Calculated properties

We ran one-shot HSE06 on r²SCAN+rVV10 orbitals and geometries on an isolated ZnO(11-20) slab of 10 cation planes built from the P6_3mc wurtzite phase (with 1 adsorbed HCl per face in a 29 Å² surface unit cell) (remark: not checked against measurements) and found that its γ_surf (mean of both faces, relative to the crystal and free HCl at 0 K) is 0.1 J m-2, its total energy minus the energies of bulk wurtzite (B4, P63mc) and isolated HCl at 0 K is 13.5 meV per cation and its energy of adsorption on the initially bare film, per HCl (negative when energetically favoured) is -1.753 eV. When a free-standing (001) film of 6 cation layers cut from polar orthorhombic (Pca21) HfO2 (polar axis c, 1×2 cell, with 1 × (O²⁻ added on the positive face and O²⁻ taken off on the negative face) per 52 Å² cell) is calculated with PBEsol on r²SCAN+rVV10 geometries (remark: not checked against measurements), the γ_surf (mean of both faces) is 1.9 J m-2, the energy with respect to the bulk monoclinic (P21/c) phase is 585.7 meV per cation, the E(parent bulk) − E(monoclinic P21/c bulk) is 60.0 meV per cation and the E_vac(P+ face) − E_vac(P− face) is -0.48 eV. We ran r²SCAN+rVV10 on rescaled PBEsol geometries on the (335) NiSi2 surface (CaF₂ structure, non-reconstructed, cut off-axis from (111), complete Si–Ni–Si sandwich atop each terrace, step-edge termination with the third lowest PBEsol energy midway between the Si-rich and Ni-rich limits, fewest neighbors on Ni (4), 1 fewer Si per edge repeat than bulk and terraces account for) (remark: not checked against measurements) and found that its γ_surf (chemical potentials midway between the pure elements' limits) is 1.7 J m-2. We ran r²SCAN+rVV10 on a free-standing (100) film of 8 cation layers cut from body-centred tetragonal (P42/mnm) GaN (indexed on a 5.5 × 5.5 × 3.2 Å cell, bare) (remark: not checked against measurements) and found that its γ_surf (mean of both faces) is 1.5 J m-2, its energy relative to bulk wurtzite (P63mc) is 328.6 meV per cation, its energy of the crystal that it was cut from relative to the bulk wurtzite (P63mc) phase is 125.9 meV per cation and its absolute electrostatic potential energy difference between the vacuum regions on either side of the slab is 0.00 eV. When a freestanding (010)-oriented ZrO2 thin film 6 cation layers thick, cut from the ferroelectric orthorhombic Pca2_1 phase (polar c axis, bare surfaces) is calculated with r²SCAN on r²SCAN+rVV10 geometries (remark: not checked against measurements), the γ_surf (mean of both faces) is 1.9 J m-2, the energy with respect to the bulk monoclinic (P21/c) phase is 569.4 meV per cation, the E(parent bulk) − E(monoclinic P21/c bulk) is 50.0 meV per cation and the absolute electrostatic potential energy difference between the vacuum regions on either side of the slab is 0.00 eV. We ran r²SCAN+rVV10//rev-vdW-DF2 on the (011) Ni2Si surface (space group Pnma) (outer planes as cut: Si2/Ni2/Ni2/Ni2 at depths of 0.0/0.2/1.0/1.4 Å, axes: 5.0 × 3.7 × 7.0 Å) (remark: not checked against measurements) and found that its γ_surf is 2.7 J m-2. When the (001) Al3Zr surface (space group I4/mmm) (outer planes as cut: Zr/Al/Al2/Al at depths of 0.0/0.1/2.3/4.4 Å, axes: 4.0 × 4.0 × 17.3 Å) is calculated with optB88-vdW//rev-vdW-DF2 (remark: not checked against measurements), the γ_surf (at mid-range chemical potentials) is 2.2 J m-2. When the (100) surface of RuSi (space group Pm-3m) (outer planes as cut: Si/Ru/Si/Ru at depths of 0.0/1.5/2.9/4.4 Å) is calculated with optB88-vdW//rev-vdW-DF2 (remark: not checked against measurements), the γ_surf (at mid-range chemical potentials) is 2.8 J m-2. We ran r²SCAN+rVV10 on a free-standing (0001) film of 6 cation layers cut from α (corundum, R-3c) Ga2O3 (indexed on a 5.0 × 5.0 × 13.4 Å cell, with 1 H2O taken up on each face per 22 Å² cell) (remark: this method missed its lab check) and found that its γ_surf (mean of both faces, relative to the crystal and free H2O at 0 K) is 0.5 J m-2 and its energy of adsorption on the initially bare film, per H2O (negative when energetically favoured) is -1.295 eV. When an antipolar Pbca Hf0.5Zr0.5O2 (210) slab in vacuum (12 cation layers) (Miller indices referred to a 10.0 × 5.2 × 5.1 Å cell, alternating Hf and Zr planes, clean surface) is calculated with PBEsol on r²SCAN+rVV10 geometries (remark: not checked against measurements), the γ_surf (mean of both faces) is 1.6 J m-2, the energy with respect to the bulk monoclinic (P21/c) phase is 343.5 meV per cation, the E(parent bulk) − E(monoclinic P21/c bulk) is 41.1 meV per cation and the absolute electrostatic potential energy difference between the vacuum regions on either side of the slab is 0.17 eV. When the (301) CoSi surface (space group P213) (outer planes as cut: Co/Si/Si/Si2 at depths of 0.0/0.3/0.4/0.6 Å) is calculated with rev-vdW-DF2 (remark: not checked against measurements), the γ_surf (at mid-range chemical potentials) is 2.5 J m-2, the γ_surf (Si-poor limit) is 2.6 J m-2 and the γ_surf (Si-rich limit) is 2.4 J m-2. When a free-standing (001) film of 5 cation layers cut from α-PbO2-type (Pbcn) GeO2 (indexed on a 4.3 × 5.3 × 4.8 Å cell, bare) is calculated with one-shot HSE06 on r²SCAN+rVV10 orbitals and geometries (remark: not checked against measurements), the γ_surf (mean of both faces) is 1.2 J m-2, the ΔE vs. bulk rutile (P42/mnm) is 458.0 meV per cation and the total energy of the uncleaved crystal relative to that of bulk rutile (space group P42/mnm) is 115 meV per cation.